{"compound": "AsBaNiO6Sr", "space_group": "P4/nmm, no. 129", "method": "DFT-PBE", "remark": "doubtful", "density of states N(E) averaged over approximately EF ± 0.4 eV [states/eV per atom]": 0.377}
{"compound": "AuS2Sb", "space_group": "C2/m, no. 12", "system": "pressure: 4 GPa", "method": "DFT-PBEsol", "remark": "doubtful", "DOS(EF) [states/eV per atom]": 0.307, "⟨vF⟩ [10⁵ m/s]": 6.837}
{"compound": "gallium oxide (Ga6O)", "space_group": "R-3m, no. 166", "method": "DFT-PBE", "remark": "doubtful: it includes the strain energy of another functional's geometry", "ΔEf [eV per atom]": -0.3}
{"compound": "Ge2O8PbSi", "space_group": "P2, no. 3", "method": "SevenNet-l3i5 (machine-learned potential)", "cell volume per atom [Å3/atom]": 10}